Calculated properties

| compound | space group | case | method | remark | result |
|---|---|---|---|---|---|
| gas-phase DEA pathway from HfF4(OH2) to F plus a HfF3(OH2)⁻ ion consisting of weakly bound subunits | - | - | r2SCAN-D4//ωB97X-D3(BJ) | not checked against measurements | thermochemical threshold energy at 0 K 6.29 eV |
| the gas-phase reaction SiH2(NHMe2) → SiH2 + HNMe2 | - | - | PBE0-D3(BJ) | not checked against measurements | bond dissociation enthalpy at 298 K 152.0 kJ/mol; reaction entropy at 298 K and 1 bar 157 J/(mol K) |
| reaction MoCl5* + H* → MoCl4* + HCl* on Si-terminated Mo5Si3(110) | - | - | r2SCAN+rVV10//rev-vdW-DF2 | the same calculation in rev-vdW-DF2 missed its lab check; only an estimate, as no saddle converged; further bonds break past the saddle | activation barrier from the separately adsorbed reactants 2.43 eV |
| reaction Ti(CH3C(CH2)CH3)CpCl2* → TiCpCl2* + CH3C(CH2)CH3* on Al-terminated γ-TiAl(110) | - | - | RPBE//rev-vdW-DF2 | may include the slab's own magnetism; no saddle, as the path falls straight to the products | energy of the proposed path's top above the adsorbed reactant 0.18 eV |
| MgO | Fm-3m | recoiling Mg atom, bonded to 6 O, 184-atom cell at 0 K, kicked about 3° off [111], 52° from pointing at a bonded neighbour, on a line that passes 0.2 Å from the O atom 3.6 Å ahead, one trajectory after a recoil of 67.5 eV | r2SCAN molecular dynamics | - | time of the highest potential energy 49.2 fs; distance of the struck atom from its site (at the highest potential energy) 3.12 Å; closest Mg-Mg approach in the cell 1.72 Å; closest Mg-O approach in the cell 1.09 Å; closest O-O approach in the cell 1.19 Å |
| Si-I | - | Ar in an interstitial position (Ar_i), uncharged | HSE06 (partly with r2SCAN force constants) + T-matrix and Boltzmann transport | the same calculation in r2SCAN missed its lab check | threshold defect concentration (lowering the lattice thermal conductivity at 300 K by 10%) 7.5e+18 cm⁻³; threshold defect concentration (lowering the lattice thermal conductivity at 300 K by 50%) 1.2e+20 cm⁻³ |
| orthorhombic Pca2₁ HfO2 with Zr on 50% of cation sites, the dopants ordered in consecutive neighbouring cation planes perpendicular to the polar phase's b axis | - | stress: 0, cell: Hf16Zr16O64, polarization switching: homogeneous, path: via tetragonal | r2SCAN | not checked against measurements | switching barrier 61.6 meV per formula unit; energy of the reversed state relative to the start, with the dopants left in place 0.0 meV per formula unit; spontaneous polarization (half the charge switched along c) 51.8 μC/cm² |
| surface reaction C5* (ring) → CCCCC* on Rh(211) | - | ring-C5: a ring of bare carbon atoms | rev-vdW-DF2 | this method missed its lab check; the surface itself rearranges | activation barrier from the adsorbed reactant 0.51 eV |
| wurtzite ZnO | - | Bi atom occupying a Zn lattice site (Bi_Zn), charge +1, atom: O with 3 Zn at 1.99 to 2.01 Å and 1 Bi at 2.21 Å, 2.2 Å from the defect | r2SCAN | - | Bader charge of O (ground state) -1.25 e; change in the Bader charge of O (from the perfect crystal) 0.02 e |
| the aqueous cleavage of the Si-F bond of Si(OSiH3)3-F (a cluster model of fluorinated SiO2) by acid hydrolysis with H3O⁺ | - | 3 further explicit waters, etchant at 1 mol/L, associative path | LC-ωPBE-D3(BJ)/SMD//B3LYP-D4 | this method missed its lab check; probably too high, as the hydronium must stay beside the bond | Gibbs energy of the reactant complex relative to the separated reactants (25 °C) 47.9 kJ/mol; Gibbs energy of the first transition state relative to the separated reactants (Si-O forms, 25 °C) 83.4 kJ/mol; Gibbs energy of the intermediate relative to the separated reactants (adduct, 25 °C) 77.0 kJ/mol; Gibbs energy of the second transition state relative to the separated reactants (Si-F breaks and 2 H transfers, 25 °C) 107.2 kJ/mol; Gibbs energy of the product complex relative to the separated reactants (25 °C) 64.6 kJ/mol |
| the reaction Ta(NH3)Cl3* → Ta(HCl)(NH2)Cl2* on N-terminated ε-TaN(10-11) | - | - | r2SCAN+rVV10//rev-vdW-DF2 | the same calculation in rev-vdW-DF2 missed its lab check | activation barrier from the adsorbed reactant 2.31 eV |
| initially clean Ge(100)-p(2×2) with buckled dimers after adsorption of 3.1 Cl atoms per nm² | - | reaction HCl(g) → Cl(surface) + 1/2 H2(g), 1.28 nm² surface cell | r2SCAN+rVV10 | this method missed its lab check on metals | mean reaction energy (from zero up to this coverage) -1.30 eV |
| Σ13 (31-40) twin boundary in WC-type WC | - | - | LAK + Landauer transport | the same calculation in r2SCAN missed its lab check on pure metals' clean boundaries | specific resistance 25.4 fΩ m²; mean electron reflection probability 83.7 %; Landauer conductance per area 0.03295 ×10¹⁵ S/m² |
| amorphous In-Ga-Zn oxide (In:Ga:Zn = 1:1:4) | - | Ga atom (bonded to 4 O; 3.97 Å from the defect) at an O vacancy (charge 0; the missing O was bonded to 1 In, 1 Ga and 1 Zn; nearest metals Ga at 1.4 Å, Zn at 1.5 Å, In at 2.8 Å, Ga at 3.3 Å and Zn at 3.5 Å) | r2SCAN | such values missed their lab check; a learned potential made the glass | quadrupole coupling C_Q of ⁷¹Ga 13.0 MHz; field-gradient asymmetry η 0.78 |
| clean Cu(111) | - | tricarbonyl(trimethylenemethane)ruthenium adsorbed on a full inhibitor layer of pyridine (bound by pyridine → C5H4N* + ½ H2; 4.7 per nm²), 1.48 nm² supercell | transition-state theory on r2SCAN+rVV10 | not checked against measurements; with estimated vibrations | log10 of the rate constant of molecular desorption in s⁻¹ (150 °C) 12.9 |
| OsAl | No. 221 | F in an interstitial position (F_i), ground-state configuration, F adjacent to 2 Al and 2 Os, for HF reacting to give dissolved F and free H2 | r2SCAN+rVV10 on rescaled r2SCAN geometries | not checked against measurements | solution energy (without zero-point energy) 3.93 eV; solution energy (with zero-point energy from r2SCAN) 3.88 eV |
| amorphous In-Ga-Zn-O (In:Ga:Zn = 2:1:3) | - | O atom (bonded to 2 In, 1 Ga and 1 Zn; to 2 In and 1 Ga without the defect; 3.03 Å from the defect) at an O vacancy (charge +2; the missing O was bonded to 2 In, 1 Ga and 1 Zn; nearest metals In at 2.2 Å, Ga at 2.3 Å, In at 2.3 Å, Zn at 2.9 Å and Zn at 3.4 Å) | LAK on r2SCAN geometries | such values missed their lab check; a learned potential made the glass; includes a lasting rearrangement of the glass; the sign means little, as η is near 1 | quadrupole coupling C_Q of ¹⁷O -4.18 MHz |
| monoclinic HfO2 | P21/c | P on Hf's site, charge -1, atom: O with 1 P at 1.65 Å and 2 Hf at 2.12 to 2.24 Å, 1.6 Å from the defect | r2SCAN | - | Bader charge of O (ground state) -1.46 e; change in the Bader charge of O (from the perfect crystal) -0.17 e |
| polar orthorhombic (Pca21) Hf0.5Zr0.5O2 | - | (111) film at -2% biaxial strain, one quasi-random Hf16Zr16O64 cell, uniform polarization reversal through the tetragonal structure | PBEsol | not checked against measurements | switching barrier 50.7 meV per formula unit; spontaneous polarization (half the charge switched along c) 58.5 μC/cm² |
| clean C54-type TiSi2(001) in comparison with amorphous SiO2 at a surface OH concentration of 4.1 per nm² | - | initial uptake of tricarbonyl(trimethylenemethane)ruthenium after the inhibitor acetylacetone (enol) (100 Pa; a layer with a one-molecule gap in each cell wherever it stays), precursor pressure of 10 Pa | transition-state theory on rev-vdW-DF2//r2SCAN+rVV10 (no better than guessing on published processes) | this method missed its lab check on sticking probabilities; first steps on ideal surfaces, not a film's selectivity; one patch of a glass that a learned potential made; the limits are for a further step that takes 1 s or no time; the reference surface relaxed to a lower form; the slab has a lower form; this approach missed its lab check on selectivity; uptake on TiSi2(001) is rough | lower limit of log10 of the uptake rate on TiSi2(001) over that on SiO2 (250 °C) 7.6; lower limit of log10 of the uptake rate on TiSi2(001) over that on SiO2 (350 °C) 4.5; upper limit of log10 of the uptake rate on TiSi2(001) over that on SiO2 (250 °C) 10.0; upper limit of log10 of the uptake rate on TiSi2(001) over that on SiO2 (350 °C) 11.6 |
| RuAl | No. 221 | paired Ru and Al vacancies | RPBE | not checked against measurements; its lowest form is 2 × Ru vacancy plus Ru on Al's site; uses lower magnetic states in which it wasn't relaxed | binding energy (positive if they attract) (2 × Ru vacancy and Ru on Al's site) 0.39 eV |
| gas-phase dissociative electron attachment e⁻ + MoO2(NMe2)2 → MoO2(NMe2) + NMe2⁻ | - | - | PBE0-D3(BJ)//ωB97X-D3(BJ) | not checked against measurements | thermochemical threshold energy at 0 K 2.89 eV |
| gaseous SeH(NCO)⁺ | - | doublet, cation of: hydrido(isocyanato)selenium | ωB97X-D3(BJ) | - | Hirshfeld charge on the Se atom 0.65 e; Hirshfeld charge on the H atom 0.14 e; Hirshfeld charge on the isocyanato ligand 0.22 e; Hirshfeld spin population on the Se atom 0.67; Hirshfeld spin population on the H atom 0.01; Hirshfeld spin population on the isocyanato ligand 0.32 |
| hydrogen-passivated (2×1) reconstruction of the silicon (001) surface, outside the reaction site | - | reaction SiHCl3(g) → SiHCl2* + Cl* (dissociative adsorption; SiHCl2 goes to the P atom and Cl to the Si atom) at the two atoms of one dimer (bare Si and bare P), 2.36 nm² surface cell | r2SCAN+rVV10 | not checked against measurements | adsorption energy before reaction (negative if bound) -0.36 eV; reaction energy (from the separated reactants to the product) -0.71 eV |
| 4-layer stack of GaSe in AbbA BccB AbbA BccB stacking | - | stacking listed bottom to top, anions in uppercase | r2SCAN+rVV10 | - | lattice constant (fixed at the lone layer's) 3.751 Å |
| silylated alpha-cristobalite SiO2 (101) surface, 2.4 O-SiMe3 and 2.4 OH per square nanometer | - | etch step (*O)Si(CH3)3 + COF2(g) → (*O)SiF(CH3)2 + CH3(COF)(g) (COF2 replacing CH3), 1.63 nm² surface cell | r2SCAN+rVV10 | not checked against measurements; a better way to the gas may need less | desorption energy of the gaseous product 0.62 eV |
| dissociative ionization of gaseous W(CO)(N2) by electron impact to give W(N2) + CO⁺ + 2 e⁻ | - | - | r2SCAN-D4//ωB97X-D3(BJ) | not checked against measurements; includes a large, rough spin-orbit shift; a ground state's spin is unsure | thermochemical threshold energy at 0 K 15.93 eV |
| short-circuited HfN(111)/wz-GaN(0001)/HfN(111) heterostructure with each electrode terminated by its Hf plane | - | 8 cation layers thick, rock-salt HfN strained to match the film, single domain | RPBE on r2SCAN+rVV10 geometries | the same calculation in r2SCAN+rVV10 missed its lab check; an interface reacted; a band edge is near the Fermi level in r2SCAN+rVV10, so carriers may spill into the film; includes any change in the interface's bonding | change in the electron barrier on polarization switching (pointing away from the electrode minus toward it) 1.14 eV |
| gaseous TiH4 | - | name: titanium tetrahydride | ωB97M-V//ωB97X-D3(BJ) | - | H 1s share of the orbital emptied by vertical ionization 60 %; Ti 3d share of the orbital emptied by vertical ionization 35 %; root-mean-square radius of the orbital emptied by vertical ionization 1.6 Å |
| isolated neutral Br–Cd atom pair | - | energetically lowest electronic state obtained | scalar-relativistic r2SCAN | - | highest occupied orbital energy (1.3 Å apart) -3.79 eV; highest occupied orbital energy (1.4 Å apart) -4.04 eV; highest occupied orbital energy (1.5 Å apart) -4.26 eV; highest occupied orbital energy (1.6 Å apart) -4.46 eV; highest occupied orbital energy (1.8 Å apart) -4.81 eV; highest occupied orbital energy (2 Å apart) -5.14 eV |
| amorphous Zn2SiO4 | - | reaction Zn-O + H2O → Zn-OH + H-O of one molecule with one Zn-O bond, at one 1.88 Å bond picked for a low transition state, with the attacked Zn bonded to 5 O, and the leaving O to 1 Si and 1 Zn at an angle of 145° to the bond | PBE0-D3(BJ) on r2SCAN+rVV10 geometries | a learned potential made the glass; the molecule falls apart with no barrier | calculated gap of the cell at Γ (in the product) 4.76 eV |
| gaseous SiF3(NCO) | - | name: trifluoro(isocyanato)silane | binary-encounter-Bethe (BEB) theory on Hartree-Fock orbitals with an ωB97M-V threshold | not checked against measurements | peak total electron-impact ionization cross section 8.34 Å²; electron energy at the peak of the ionization cross section 112 eV |